Computed values

[LAK + Landauer transport] (30-34)[1-210] symmetric tilt grain boundary of hcp Os (remark: the same calculation in r2SCAN missed its lab check): AR = 0.660 fΩ m², average electron reflection coefficient = 47.1 %, ballistic Landauer conductance per unit area = 0.7144 ×10¹⁵ S/m²
[LAK + Landauer transport] asymmetric 43.2° grain boundary (5 -8 4)/(-10 -2 1) (Σ35) in fluorite PtAl2 (remark: the same calculation in r2SCAN missed its lab check on pure metals' clean boundaries; may depend on the cell's size): AR = 0.887 fΩ m², R̄ (incident from (5 -8 4) grain) = 44.6 %, R̄ (incident from (-10 -2 1) grain) = 45.4 %, ballistic Landauer conductance per unit area = 0.5072 ×10¹⁵ S/m²
[PBEsol + Landauer transport] asymmetric 83° GB with boundary planes (1 0 -1) and (-3 3 -2) in MoSi2 with the C11b structure (remark: the same calculation in r2SCAN missed its lab check on pure metals' clean boundaries; sensitive to the cell, as the crystal has few channels): AR = 31.7 fΩ m², R̄ (incident from (1 0 -1) grain) = 81.7 %, R̄ (incident from (-3 3 -2) grain) = 80.3 %, ballistic Landauer conductance per unit area = 0.02555 ×10¹⁵ S/m²
[LAK + Landauer transport] asymmetric (1 1 -3)/(-1 2 0) interface between two C54 TiSi2 grains misoriented by 96°, a < b < c setting (remark: the same calculation in r2SCAN missed its lab check on pure metals' clean boundaries; a lower structure may exist): AR = 2.29 fΩ m², R̄ (incident from (1 1 -3) grain) = 57.4 %, R̄ (incident from (-1 2 0) grain) = 60.2 %, ballistic Landauer conductance per unit area = 0.2561 ×10¹⁵ S/m²
[PBEsol+SOC + Landauer transport] Σ39 (752)[-111] symmetric tilt grain boundary in bcc W (remark: the same calculation in r2SCAN missed its lab check): AR = 1.44 fΩ m², average electron reflection coefficient = 52.7 %, ballistic Landauer conductance per unit area = 0.3652 ×10¹⁵ S/m²
[r2SCAN + Landauer transport] fcc Cu(111)/Cu(111) interface with 12 × 10¹⁴ N atoms/cm² between the two sides, stack order from bottom to top, close-packed directions parallel, twin-related electrodes (remark: this method missed its lab check on sharp joins of pure metals; an idealized interface; a lower structure may exist): AR = 3.41 fΩ m², average electron reflection coefficient = 79.2 %, ballistic Landauer conductance per unit area = 0.2323 ×10¹⁵ S/m²
[PBEsol + Landauer transport] the Σ9 (552)/(-1-12)[1-10] asymmetric tilt grain boundary in CsCl-type RuAl (remark: the same calculation in r2SCAN missed its lab check on pure metals' clean boundaries; its magnetic state is unsure): AR = 1.27 fΩ m², R̄ (incident from (552) grain) = 63.6 %, R̄ (incident from (-1-12) grain) = 63.4 %, ballistic Landauer conductance per unit area = 0.5010 ×10¹⁵ S/m²
[PBEsol + Landauer transport] the Al-terminated θ-CuAl2(110) / 3.3 N atoms per nm² / Al2-terminated θ-CuAl2(110) junction, listed from the bottom up, close-packed rows parallel (remark: the same calculation in r2SCAN missed its lab check on sharp joins of pure metals; an idealized interface): AR = 0.816 fΩ m², average electron reflection coefficient = 43.0 %, ballistic Landauer conductance per unit area = 0.5265 ×10¹⁵ S/m²
[PBEsol + Landauer transport] hcp Ru (32-54) twin boundary (remark: the same calculation in r2SCAN missed its lab check): AR = 0.628 fΩ m², average electron reflection coefficient = 50.6 %, ballistic Landauer conductance per unit area = 0.8061 ×10¹⁵ S/m²
[LAK + Landauer transport] Σ21 (541)[-111] symmetric tilt grain boundary in fcc Ir (remark: the same calculation in r2SCAN missed its lab check): AR = 0.463 fΩ m², average electron reflection coefficient = 47.9 %, ballistic Landauer conductance per unit area = 1.034 ×10¹⁵ S/m²
[LAK + Landauer transport] bcc Mo(110) / 3 atomic planes of N-terminated rock-salt TiN(111) / bcc W(110) junction, from bottom to top, 10:9:10 cell coincidence, strain no more than 1.1%, close-packed rows aligned (remark: the same calculation in r2SCAN missed its lab check on sharp joins of pure metals; an idealized interface): AR = 2.64 fΩ m², mean electron reflectivity seen from the lower Mo = 76.1 %, average reflection probability R for electrons incident from the upper W side = 63.2 %, ballistic Landauer conductance per unit area = 0.2635 ×10¹⁵ S/m²
[r2SCAN + Landauer transport] the N-terminated rock-salt TiN(111) / hcp Ru(0001) junction, listed from the bottom up, matched at 7:9 surface cells, strained by up to 1.2%, each crystal's close-packed rows turned from the last one's by 19° (remark: this method missed its lab check on sharp joins of pure metals; an idealized interface): AR = 1.21 fΩ m², average electron backscattering probability at the interface for incidence from the lower TiN = 60.0 %, average reflection probability R for electrons incident from the upper Ru side = 69.1 %, ballistic Landauer conductance per unit area = 0.5331 ×10¹⁵ S/m²